First-principles data

PBE predicts that a neutral Si vacancy (site 1 of 8) in Pt3Ni5Si8 (Pm) (32-atom cell, from the pure elements) has a formation energy of 1.26 eV.
PET-MAD-S 1.6 (machine-learned potential) gives a neutral phosphorus vacancy in NbP (niobium phosphide) (No. 109) (36-atom cell, P-rich) a formation energy of 3.85 eV.
MACE-MPA-0 (machine-learned potential) predicts that a neutral aluminum vacancy (next to 8 Al and 4 Ta) in intermetallic TiWTa4Al18 (No. 65) (48-atom cell, from the pure elements) has a formation energy of 2.14 eV.
PBEsol gives a neutral silicon vacancy (next to 1 Si and 3 Sn) in SnSi2 (tin silicide) (No. 156) (24-atom cell, Sn-rich) (remark: doubtful) a formation energy of 1.64 eV.
PBE gives neutral antisite aluminum on the gallium sublattice (site 1 of 3) in Ga3Al4As7 (gallium aluminum arsenide) (No. 8) (42-atom cell, from the pure elements) a formation energy of -0.28 eV.
rev-vdW-DF2 predicts that a neutral interstitial hydrogen atom in SSeTe2W2 (No. 156) (24-atom cell, from the pure elements) has a formation energy of 1.25 eV.
PBE predicts that neutral antisite niobium on the tantalum sublattice in TaNbC2 (tantalum niobium carbide) (No. 123) (32-atom cell, from the pure elements) (remark: doubtful: it includes the strain energy of another functional's geometry) has a formation energy of 0.05 eV.
PBE gives a neutral Nb-on-Co antisite in C15 NbCo2 (Fd-3m) (24-atom cell, Nb-rich) a formation energy of 0.43 eV.
PET-OMat-S (machine-learned potential) gives a neutral phosphorus vacancy (site 3 of 5) in Al6AsP5 (No. 6) (24-atom cell, from the pure elements) a formation energy of 3.88 eV.
PET-OMat-S+D3(BJ) (machine-learned potential) gives a neutral zinc vacancy in MgZnSe2 (magnesium zinc selenide) (No. 156) (36-atom cell, from the pure elements) a formation energy of 3.36 eV.
LDA gives a neutral tungsten vacancy in MoWO6 (molybdenum tungsten oxide) (No. 99) (32-atom cell, from the pure elements) (remark: doubtful: it includes the strain energy of another functional's geometry) a formation energy of 18.71 eV.
PBEsol predicts that a neutral hafnium vacancy in GeHf3O8 (No. 215) (24-atom cell, from the pure elements) (remark: doubtful: it includes the strain energy of another functional's geometry) has a formation energy of 17.00 eV.
PBE predicts that a neutral germanium vacancy (site 1 of 2) in Ge2HfO8Zr (No. 82) (24-atom cell, from the pure elements) has a formation energy of 10.42 eV.
rev-vdW-DF2 gives a neutral tin vacancy in SnBr2 (tin bromide) (No. 62) (24-atom cell, Br-rich) a formation energy of -0.25 eV.
r2SCAN+rVV10 predicts that a neutral antimony vacancy (6-fold site) in orthorhombic Sb2Se3 (40-atom cell, Sb-rich) (remark: doubtful: it includes the strain energy of another functional's geometry) has a formation energy of 2.93 eV.
PBE gives a neutral Ti-on-Zr antisite (site 2 of 3) in Zr3Ti5N4 (Amm2) (24-atom cell, from the pure elements) (remark: doubtful: it includes the strain energy of another functional's geometry) a formation energy of -0.30 eV.